According to DFT-HSE06, Ni7Cu2 (P-31m) has a near-Fermi-level density of states (DOS, window half-width ≈ 0.2 eV) of 0.334 states/eV per atom, a DOS spin polarization near EF of -35.32 % and a highest spin moment of any atom of 0.863 Bohr magnetons.
According to SOGGA, Ni5Fe(110) surface (P4/mmm) (t_film = 10.4 Å) has a near-Fermi-level density of states (DOS, window half-width ≈ 0.2 eV) of 1.312 states/eV per atom, a DOS spin polarization near EF of -76.52 % and a highest spin moment of any atom of 2.993 Bohr magnetons.
At the HSEsol level, a (110) film of MnNi2Al3 (about 8 Å thick) shows a near-Fermi-level density of states (DOS, window half-width ≈ 0.2 eV) of 0.283 states/eV per atom, a DOS spin polarization near EF of -22.97 % and a highest spin moment of any atom of 3.842 Bohr magnetons.
At the LDA+SOC level, FeCd4OSe4 (I-4) shows a near-Fermi-level density of states (DOS, window half-width ≈ 0.2 eV) of 0.482 states/eV per atom, a highest spin moment of any atom of 3.202 Bohr magnetons and a largest single-atom μ_orb (magnitude) of 0.146 Bohr magnetons.
According to DFT-HSE06, InPdPtCa (F-43m) has a near-Fermi-level density of states (DOS, window half-width ≈ 0.2 eV) of 0.392 states/eV per atom and a mean Fermi velocity ⟨vF⟩ of 8.905 10⁵ m/s.
At the rVV10 level, β-U2N3(0001) surface (t_film = 5.7 Å) shows a near-Fermi-level density of states (DOS, window half-width ≈ 0.2 eV) of 1.103 states/eV per atom, a DOS spin polarization near EF of 99.86 % and a highest spin moment of any atom of 1.210 Bohr magnetons.
According to DFT (LDA), IrMgGe(100) surface (P4/nmm) (t_film = 12.2 Å) has a near-Fermi-level density of states (DOS, window half-width ≈ 0.2 eV) of 0.516 states/eV per atom.
At the DFT-r2SCAN level, a (110) film of TaPt5 (about 14 Å thick ({311} on the underlying cubic axes), with Ni for the outermost Pt) shows a near-Fermi-level density of states (DOS, window half-width ≈ 0.2 eV) of 0.750 states/eV per atom.
According to r2SCAN+D3(BJ), ZrMo2Se4Te2 (Cm) has a near-Fermi-level density of states (DOS, window half-width ≈ 0.2 eV) of 0.469 states/eV per atom.
At the DFT-r2SCAN level, a film, in (100) orientation, of InSrP (thickness ≈ 7 Å, indices referred to the ordered cell, Ca substituted for the outermost Sr) (remark: doubtful) shows a near-Fermi-level density of states (DOS, window half-width ≈ 0.2 eV) of 0.325 states/eV per atom.
At the DFT-HSE06 level, a film, in (100) orientation, of WV2Si2 (thickness ≈ 10 Å, indices referred to the ordered cell, Nb substituted for the outermost V) shows a near-Fermi-level density of states (DOS, window half-width ≈ 0.2 eV) of 0.411 states/eV per atom.
At the DFT-PBEsol level, NiYGe2(001) surface (Cmcm) (t_film = 8.3 Å) shows a near-Fermi-level density of states (DOS, window half-width ≈ 0.2 eV) of 0.483 states/eV per atom.
At the DFT-HSE06 level, ordered Hf0.5Zr0.5Sb0.5As0.5(11-20) surface (P-6m2) (t_film = 9.7 Å) shows a near-Fermi-level density of states (DOS, window half-width ≈ 0.2 eV) of 0.331 states/eV per atom.
At the r2SCAN+D3(BJ) level, a two-dimensional crystal of NbSe5 (Cmcm) (layer number N = 1) shows a near-Fermi-level density of states (DOS, window half-width ≈ 0.2 eV) of 0.285 states/eV per atom.
At the DFT-PBEsol level, Mn2MoB4 (Immm) shows a near-Fermi-level density of states (DOS, window half-width ≈ 0.2 eV) of 0.341 states/eV per atom, a DOS spin polarization near EF of -37.39 % and a highest spin moment of any atom of 1.674 Bohr magnetons.
At the r2SCAN+D3(BJ)-ATM level, a two-dimensional crystal of MoNbS2Se2 (Cm) (layer number N = 1) shows a near-Fermi-level density of states (DOS, window half-width ≈ 0.2 eV) of 0.495 states/eV per atom.
According to DFT-HSE06, Al3Cu2NiHf2Sc(010) surface (Amm2) (t_film = 5.6 Å) has a near-Fermi-level density of states (DOS, window half-width ≈ 0.2 eV) of 0.593 states/eV per atom.
At the DFT-HSE06 level, Zr3Hf2N4(10-10) surface (P-3m1) (t_film = 5.6 Å) shows a near-Fermi-level density of states (DOS, window half-width ≈ 0.2 eV) of 0.575 states/eV per atom.
According to DFT-PBEsol, Rh2Ti2La (I4/mmm) has a near-Fermi-level density of states (DOS, window half-width ≈ 0.2 eV) of 0.908 states/eV per atom.
At the vdW-DF3-opt1 level, PtVNb6 (I4/mmm) shows a near-Fermi-level density of states (DOS, window half-width ≈ 0.2 eV) of 0.915 states/eV per atom.
According to DFT-r2SCAN, TaTi2Ge(110) surface (P4/mmm) (t_film = 9.4 Å) has a near-Fermi-level density of states (DOS, window half-width ≈ 0.2 eV) of 0.909 states/eV per atom.
At the HSEsol level, the (110) surface of Ti4CN3 (P2/c) (7.6 Å film) shows a near-Fermi-level density of states (DOS, window half-width ≈ 0.2 eV) of 0.188 states/eV per atom.
According to DFT-HSE06, Zn5Ag4Pd(101) surface (P4/mmm) (t_film = 9.1 Å) has a near-Fermi-level density of states (DOS, window half-width ≈ 0.2 eV) of 0.264 states/eV per atom.
According to DFT-HSE06, a film, in (100) orientation, of ScY4Sb5 (≈14-Å-thick layer, film plane {310} in the underlying cubic frame, outermost Y exchanged for Lu) has a near-Fermi-level density of states (DOS, window half-width ≈ 0.2 eV) of 0.096 states/eV per atom.
According to vdW-DF2, CoTa(110) surface (Cmcm) (t_film = 4.2 Å) has a near-Fermi-level density of states (DOS, window half-width ≈ 0.2 eV) of 1.083 states/eV per atom.
At the DFT-HSE06 level, HgSnS2(100) surface (P-1) (t_film = 11.2 Å) shows a near-Fermi-level density of states (DOS, window half-width ≈ 0.2 eV) of 0.244 states/eV per atom.
At the DFT (LDA) level, Cu3Au-type Mn3Sb shows a near-Fermi-level density of states (DOS, window half-width ≈ 0.2 eV) of 1.443 states/eV per atom, a mean Fermi velocity ⟨vF⟩ of 1.825 10⁵ m/s, a DOS spin polarization near EF of -13.71 % and a highest spin moment of any atom of 3.072 Bohr magnetons.
According to DFT (LDA), a film, in (010) orientation, of Ag3Pt (≈8-Å-thick layer, film plane {110} in the underlying cubic frame, outermost Ag exchanged for Cu) has a near-Fermi-level density of states (DOS, window half-width ≈ 0.2 eV) of 0.427 states/eV per atom.
According to DFT-r2SCAN, the (110) surface of W3GeSi5 (I4mm) (4.6 Å film) has a near-Fermi-level density of states (DOS, window half-width ≈ 0.2 eV) of 0.692 states/eV per atom.
According to DFT-r2SCAN, Al5Ni3Ru2(100) surface (Cmmm) (t_film = 8.1 Å) has a near-Fermi-level density of states (DOS, window half-width ≈ 0.2 eV) of 0.622 states/eV per atom.
According to MS-B86bl, ordered Hf0.8Ti0.2N(110) surface (I4/m) (t_film = 5.0 Å) has a near-Fermi-level density of states (DOS, window half-width ≈ 0.2 eV) of 0.424 states/eV per atom.
According to HSE03, CoMn5(100) surface (Cmmm) (t_film = 3.5 Å) has a near-Fermi-level density of states (DOS, window half-width ≈ 0.2 eV) of 0.366 states/eV per atom, a DOS spin polarization near EF of -15.03 % and a highest spin moment of any atom of 4.071 Bohr magnetons.